When the decomposition of surface-bound N2H4 to surface-bound NH2NH and H on Mo(321) with 9.0 coadsorbed CO per nm² (A = 1.11 nm²) is calculated with harmonic transition-state theory on optB88-vdW//rev-vdW-DF2 (remark: the same calculation in rev-vdW-DF2 missed its lab check on clean surfaces' barriers; the layer rearranges into a lower form than its reference; the layer has a lower arrangement that the search missed; counts from the reactant's rearranged layer; the search may have missed a lower arrangement of the layer), the decadic logarithm of the forward rate coefficient in s⁻¹ at 200 °C is 1.2, the decadic logarithm of the forward rate coefficient in s⁻¹ at 300 °C is 3.3 and the decadic logarithm of the forward rate coefficient in s⁻¹ at 400 °C is 4.8.
We ran rev-vdW-DF2 with HSE06 band edges on O-site P in β-Ga2O3 (Wyckoff letter i, multiplicity 4, first shell of 3 Ga, mean neighbour distance 1.87 Å, atoms exchanged with the pure elements) (remark: an unsure finite-size correction; not checked against measurements) and found that its defect formation energy E^f for a mid-gap Fermi level is 4.35 eV and its favoured charge state with the Fermi energy at the middle of the band gap is 5 e.
We ran rev-vdW-DF2 on an ordered monolayer of the alkene C20H40 (Si-H* + R-CH=CH2 → Si-CH2CH2R*, R = octadecyl) on Si(110) with a full monolayer of atomic H in atop positions (coverage 3.19 molecules nm⁻², 2 per surface cell) (remark: this kind of calculation missed its lab check) and found that its monolayer thickness (top atom of the uncoated surface to top atom of the molecules, excluding H) is 16.1 Å.
We ran HSE06-D3(BJ)//r2SCAN+rVV10 on the etch step F2(g) → 2 F (together on a further Ge), with the surface's Ge-Ge parted (the first reaction of F2 near the Ge-Ge dimer bond of (*Ge)2(*GeH)GeF) on H-terminated Ge(100)-(2×1) (one H per dimer atom) (in-plane cell area of 1.28 nm²) (remark: not checked against measurements) and found that its E(product) − E(separated reactants) is -3.76 eV.
When B-site Si adjacent to a B antisite on the N site in h-BN (at the measured lattice, charge -1, atom: Si with 2 N at 1.69 Å and 1 B at 1.75 Å, part of the defect) is calculated with r2SCAN ΔSCF (remark: such values missed their lab check; the frozen core may make Si's shifts 10 to 20% too large), the Si 2p core-level binding energy shift relative to substitutional Si on the B site in charge state +1 is -4.36 eV, the Si 2p initial-state CLS vs. Si_B (q = +1) is -3.82 eV and the final-state relaxation contribution to the Si 2p BE shift (reference: Si on the B sublattice at charge +1) is -0.54 eV.
We ran rev-vdW-DF2 on an ordered monolayer of the phosphonic acid C12H27O3P (R-PO(OH)2 → RPO3* + H2, R = dodecyl) on bare Pt(111) (5 molecules per nm², 1 per cell) (remark: this kind of calculation missed its lab check) and found that its monolayer thickness (top atom of the uncoated surface to top atom of the molecules, excluding H) is 15.8 Å.
When an ordered alloy with Cr substituting for 1 of 16 Ru atoms in Ru in P63/mmc (charge-neutral Ru15Cr cell with P-6m2 symmetry, under [0001] uniaxial tensile stress, remaining stresses zero) is calculated with r²SCAN, the volume change at 15% tensile strain is 9.5 %.
We ran PBEsol on HSE06 geometries on Zr-site Ru in m-ZrO2 (charge -1, spin 1/2, about C1 symmetry, nucleus: O with 3 Zr at 2.14 to 2.26 Å and 1 Ru at 2.16 Å, 2.16 Å from the atom with the most spin) and found that its isotropic ¹⁷O HFCC is -8.88 MHz, its ¹⁷O dipolar hyperfine coupling T (A∥ = a_iso + 2T) is -4.32 MHz, its CQ(¹⁷O) is -2.47 MHz and its N↑ − N↓ in the atom's Voronoi cell is 0.025 electrons.
We ran r2SCAN+rVV10 on initially bare Rh(100), after adsorbing 13.9 S per nm² (1.15 nm² cell) (remark: a rebuilt layer, which a real surface needn't reach; its electronic state is in doubt; r2SCAN+rVV10's magnetism here may be an artefact) and found that its mean Bader charge before modification of surface Rh bonded to 2 S of the added atoms is 0.05 e, its final-state mean Bader charge of surface rhodium bonded to 2 added S is 0.10 e, its average backbond length to Rh before the modification for surface Rh bound to 2 of the added S (intact backbonds only) is 2.681 Å and its mean Rh–Rh back-bond length after modification, intact back bonds of surface Rh bonded to 2 added S is 2.711 Å.
We ran HSE06 on Sb-site Se in AlGaSb2 in P-4m2 (alloy with ordered site occupancies) (remark: this method missed its lab check) and found that its max. stable charge state q is 1 e and its lowest charge state that is stable is 0.00 e.
We ran r2SCAN+rVV10 on Cd-site Be in hexagonal CdSe and found that its QTAIM charge of the Be atom with the defect in the 0 charge state is 1.64 e.
When an O atom (bonded to 3 In and 1 Ga; to 2 In and 1 Ga without the defect; 3.26 Å from the defect) at interstitial H (charge -1; as a hydroxyl; nearest metals In at 2.7 Å, In at 2.8 Å, In at 2.8 Å, In at 3.0 Å and In at 3.0 Å) in a-InGaZnO (In:Ga:Zn = 10:1:1) is calculated with HSE06 on r2SCAN geometries (remark: such values missed their lab check; a learned potential made the glass; metals trap two of the electrons, and in HSE06 such forms are almost never as stable as charge +1; includes a lasting rearrangement of the glass), the nuclear quadrupole coupling constant C_Q of ¹⁷O is 2.95 MHz.